DFT results

CrBr2Cl in C2/m | r2SCAN+U+rVV10 | net magnetic moment μ: 0.8 μB per atom
Sc5Al4 in P63/mcm | r2SCAN | net magnetic moment μ: 0.1 μB per atom